DFT results

inverse Heusler Fe2CoSi (F-43m) by phonons alone in PBEsol, with the spins held in order, at 300 K -> electron mean free path due to electron-phonon scattering at room temperature 15.5 nm, phonon contribution to the electrical resistivity at room temperature 10.27 μΩ·cm